Computed values

Compound, Case, Method, Remark, "Molecular E_ads, negative for exothermic adsorption [eV]"
amorphous HfO2 with 6.7 OH per nm², "tris(cyclopentadienyl)lanthanum adsorbed, 1.19 nm² cell", optB88-vdW//r²SCAN+rVV10, not checked against measurements; one patch of a glass that a learned potential made, -1.67
clean (100)-oriented TiN surface, "(ethylcyclopentadienyl)(pyrrolyl)ruthenium adsorbed on a full inhibitor layer of acetic acid (bound by AcOH → C2H3O2* + ½ H2; 5.6 per nm²), 1.78 nm² cell", r²SCAN+rVV10, not checked against measurements; its electronic state is in doubt, -0.60
bare W(110), "HfI4 adsorbed on a full inhibitor layer of butanethiol (bound by BuSH → C4H9S* + ½ H2; 6.1 per nm²), less one molecule per cell,, 1.48 nm² cell", optB88-vdW//r²SCAN+rVV10, not checked against measurements; the reference layer relaxed to a lower form, -0.73
clean (0001) facet of Ru, "TiBr4 adsorbed on a full inhibitor layer of (dimethylamino)trimethylsilane (bound by SiMe3(NMe2) → SiC5H14N* + ½ H2; 1.9 per nm²), 1.57 nm² cell", rev-vdW-DF2//r²SCAN+rVV10, "not checked against measurements; it binds more strongly between the inhibitors; the adsorbed precursor is ionized, so this holds only at about one per cell", -0.64
clean (111) facet of Cu, "bis(cyclopentadienyl)dimethylhafnium adsorbed on a full inhibitor layer of 3-hexyne (bound by hexyne → C6H9* + ½ H2; 2.7 per nm²), less one molecule per cell,, 1.48 nm² cell", rev-vdW-DF2//r²SCAN+rVV10, not checked against measurements, -0.86
α-cristobalite SiO2(101) (Si-H coverage 4.9 nm⁻²), "Mo(CO)6 adsorbed, 1.63 nm² cell", r²SCAN+rVV10, not checked against measurements, -0.41
amorphous WO3 with 4.1 OH per nm² (a model of tungsten's native oxide), "H2 adsorbed on a full inhibitor layer of acetic acid (bound by AcOH + OH* → C2H3O2* + H2O; 3.4 per nm²), 1.46 nm² cell", HSE06-D3(BJ)//r²SCAN+rVV10, r2SCAN+rVV10 missed its lab check on layers' densities and losses; one patch of a glass that a learned potential made; the reference surface relaxed to a lower form, -0.12
"bare cubic TaN(100), distorted", "tetraisopropoxohafnium adsorbed, 1.54 nm² cell", RPBE//r²SCAN+rVV10, not checked against measurements; a structure isn't fully relaxed; its electronic state is in doubt; the ideal slab's distortion is peculiar to this cell, -0.57
a-Si3N4 surface bearing 4.3 NH2 groups and 4.3 NH groups per nm², "bis(ethylcyclopentadienyl)ruthenium adsorbed on a full inhibitor layer of octylphosphonic acid (bound by OctPO3H2 + NH2* → PC8H18O3* + NH3; 4.3 per nm²), less one molecule per cell,, 1.16 nm² cell", optB88-vdW//r²SCAN+rVV10, not checked against measurements; one patch of a glass that a learned potential made; the reference layer relaxed to a lower form; the slab has a lower form, -0.86